Calculated properties

Q: What does PET-MAD-S 1.6 (machine-learned potential) give for MgTiGa2 in P4/mmm?
A: The lowest zone-center optical phonon frequency (negative if imaginary) is 128.6 cm-1.